ωB97M-V//ωB97X-D3(BJ) predicts that the gas-phase reaction CoCp(CO)2 + SiCl(OSiH3)3 → CoCl(CO)2 + Si(OSiH3)3(cyclo[CHCHCHCHCH]) (second reactant: a molecular model of a chloride; surface modeled: silica) (remark: not checked against measurements) has a reaction enthalpy at 298 K of 92.0 kJ/mol, a Gibbs energy of reaction at 100 °C and 1 bar of 87.7 kJ/mol, a Gibbs energy of reaction at 200 °C and 1 bar of 86.1 kJ/mol, a Gibbs energy of reaction at 300 °C and 1 bar of 84.4 kJ/mol and a Gibbs energy of reaction at 400 °C and 1 bar of 82.7 kJ/mol.
ωB97M-V//PBE0-D3(BJ) gives the gas-phase reaction TiI4 + H2O → TiI3(OH) + HI (remark: not checked against measurements) a reaction enthalpy at 298 K of -8.3 kJ/mol, a Gibbs energy of reaction at 298 K and 1 bar of -20 kJ/mol, a Gibbs energy of reaction at 500 K and 1 bar of -29 kJ/mol and a Gibbs energy of reaction at 700 K and 1 bar of -39 kJ/mol.
CCSD(T)//ωB97X-D3(BJ) predicts that the gas-phase oxidative addition CuI + SiH2Cl2 → CuH(SiHCl2)I (remark: the same calculation in ωB97M-V missed its lab check on transition metals' reaction enthalpies; a large T1 diagnostic; a species has a lower, rearranged form; a species is a high-lying triplet, not what would really form) has a reaction enthalpy at 298 K of 209.2 kJ/mol.
CCSD(T)//PBE0-D3(BJ) predicts that the gas-phase reaction InH2(OMe) → InH3 + HCHO (remark: not checked against measurements) has a reaction enthalpy at 298 K of 120.7 kJ/mol.
CCSD(T)//ωB97X-D3(BJ) predicts that the homogeneous gas reaction TiBr4 + SiH3 → TiBr3 + SiH3Br (abstraction route) (remark: the same calculation in ωB97M-V missed its lab check on transition metals' reaction enthalpies) has a reaction enthalpy at 298 K of -71.8 kJ/mol.
r2SCAN-D4//PBE0-D3(BJ) gives the gas-phase reaction Ir(EtCp)(chd) + H2 → IrH(chd) + EtCpH (chd: 1,3-cyclohexadiene) (remark: not checked against measurements) a reaction enthalpy at 298 K of 237.2 kJ/mol.
r2SCAN-D4//ωB97X-D3(BJ) predicts that the gas-phase silylation MoH2Cp2 + SiH4 → MoH2(SiH3)Cp + CpH (remark: not checked against measurements) has a reaction enthalpy at 298 K of 249.8 kJ/mol.
ωB97M(2)//PBE0-D3(BJ) predicts that the gas-phase reaction AlEt3 → AlHEt2 + C2H4 (remark: not checked against measurements) has a reaction enthalpy at 298 K of 120.1 kJ/mol.
r2SCAN-D4//PBE0-D3(BJ) gives the gas-phase reaction Zr(nPr)(OMe)3 → ZrH(OMe)3 + propene (remark: not checked against measurements) a reaction enthalpy at 298 K of 111.4 kJ/mol.
ωB97M(2)//PBE0-D3(BJ) predicts that the gas-phase reaction Al(CH3)Br2 → AlBr2 + CH3 (remark: not checked against measurements) has a reaction enthalpy at 298 K of 347.3 kJ/mol.
r2SCAN-D4//PBE0-D3(BJ) predicts that the gas-phase reaction B(OEt)3 + H2S → B(OEt)2(SH) + EtOH (remark: not checked against measurements) has a reaction enthalpy at 298 K of 67.5 kJ/mol.
r2SCAN-D4//PBE0-D3(BJ) gives the gas-phase reaction Rh(EtCp)(chd) → Rh(cyclo[CH2CHCHCHCHCH]) + cyclo[C(CH2CH3)CHCH2CHCH] (chd: 1,3-cyclohexadiene) (remark: not checked against measurements; a ground state's spin is unsure) a reaction enthalpy at 298 K of 356.3 kJ/mol.